{"compound": "Cu₂O(100) with 5.6 bridging OH/nm² (model of native copper oxide)", "system": "reaction C2H5O* + H2 → EtOH + H* at a full inhibitor layer of ethanol (bound by EtOH + OH* → C2H5O* + H2O; 5.6 per nm²), 1.43 nm² surface unit cell, gas-phase pressure of 10 Pa", "method": "transition-state theory on optB88-vdW//r²SCAN+rVV10", "remark": "r2SCAN+rVV10 missed its lab check on layers' densities and losses", "Arrhenius activation energy referenced to the adsorbed state at 250 °C [eV]": 1.25, "lg(k/s⁻¹) for the reaction starting from the adsorbed state, 250 °C": -2.7, "log10 of the backward rate constant (s⁻¹) at 250 °C": 9.3, "log10 of the reaction probability at 250 °C": -14.5}